| compound | space group | case | functional | remark | result | lab value |
|---|---|---|---|---|---|---|
| CoAs | Pnma | neutral As vacancy, 32-atom cell | GGA-PBE | - | density of states within about 0.4 eV of the Fermi level 0.581 states/eV per atom | - |
| Ga2AlP2As | P3m1, #156 | Mg_Al center, 1/4 substitution | LAK | doubtful: it includes the strain energy of another functional's geometry | substitution energy 1.20 eV | - |
| ordered Sc0.6In0.4N(110) | I4/mmm, #139 | 9.2 Å slab | GGA-PBE | - | ionization potential 4.16 eV | - |
| calcium sulphide | R-3m, #166 | P_S center, +1.2% biaxial strain in the (111) plane, 1/16 doping | HSE06@PBE | - | theoretical widest gap near the Fermi level 1.927 eV; theoretical gap between filled and empty levels 1.076 eV; net spin moment of the cell 1 μB; largest spin moment on one atom 0.243 μB | undoped CaS (Fm-3m): band gap = 4.4 eV |